DFT results

The (11-20) surface plane of rhombohedral FePd3 (R-3m, #166) (film thickness 8.2 Å) was studied in LDA, where its magnetization M equals 0.98 μ_B/atom.
The (001) surface plane of trirutile-type NiTa2O6 (film thickness 13.5 Å) was studied in HSEsol, where its IP equals 8.23 eV.
TiSiO4 (I41md) was studied in r²SCAN, where its hole effective mass (harmonic mean over directions) equals 1.556 m₀, its G_Hill equals 139.0 GPa, its VRH-averaged elastic modulus E equals 354.4 GPa, its Hill-averaged Poisson ratio equals 0.275, its polycrystalline longitudinal sound velocity equals 10.26 km/s and its transverse wave speed c_T in a polycrystalline solid equals 5.716 km/s.
The (010) surface plane of monoclinic GeSi5 (P21/m, #11) (3.9-Å-thick slab passivated with hydrogen) was studied in LDA, where its IP equals 5.17 eV.
The (101) surface plane of tetragonal LaRhSb2 (P4/nmm, #129) (film thickness 12.0 Å) was studied in HSEsol, where its WF equals 4.19 eV.
K2MnCl4Br2 (I4/mmm) was studied in TM (remark: doubtful: it includes the strain energy of another functional's geometry), where its enthalpy of formation equals -1.52 eV per atom.
Nb6Mo5Rh (Immm) was studied in PBEsol (remark: without LO-TO splitting), where its highest phonon wavenumber at q = 0 (without LO–TO splitting) equals 255 1/cm.
Within PBEsol, the point defect Ge_{Ga}^{0} in trigonal ZnGa2GeO6 (P-3m1, #164) (vs. pure elements, 40 atoms/cell) is found to have a formation enthalpy of 1.45 eV.